Calculated properties

We ran PBE on ReO3-type tungsten(VI) oxide (+1.2% [111] uniaxial strain) and found that its calculated bandgap energy is 0.58 eV. When unstrained WO3 (phase not stated) is measured, the band gap is 2.8 eV (orthorhombic).

When hexagonal ordered SrBr1.5I0.5 (P-6m2, no. 187) is calculated with LDA, the calculated bandgap energy is 2.92 eV.